Simulation summary

surface reaction H2* + Cl* → HCl* + H* on the Al/Rh-terminated RhAl(110) surface by harmonic transition-state theory on RPBE//rev-vdW-DF2 → base-10 logarithm of the per-site forward rate constant in s⁻¹ at 200 °C and unit coverages 0.8, base-10 logarithm of the per-site forward rate constant in s⁻¹ at 300 °C and unit coverages 3.0, base-10 logarithm of the per-site forward rate constant in s⁻¹ at 400 °C and unit coverages 4.5, log₁₀(k_−1/s⁻¹), reverse step, per site with θ = 1 for each reacting adsorbate, T = 300 °C 8.0